hybrid DFT (HSE06) predicts that a 2D form of MnPdTe2 (space group R3m, no. 160) (1 layer) has a calculated electronic band gap of 0.0 eV. hybrid DFT (HSE06) predicts that a (0001)-oriented surface of La2O3 (lanthanum sesquioxide) (space group R-3c, no. 167) (5.1 Å film) has a calculated electronic band gap of 3.3 eV. In experiments on bulk La2O3 (P-3m1), the band gap is 5.4 eV. PBEsol+DMFT gives Ca2H6Ru (space group Fm-3m, no. 225) a calculated electronic band gap of 2.7 eV. hybrid DFT (HSE06) gives the Fe4Pd5(110) surface (space group I4/mmm, no. 139) (11.3 Å film) a calculated electronic band gap of 0.0 eV.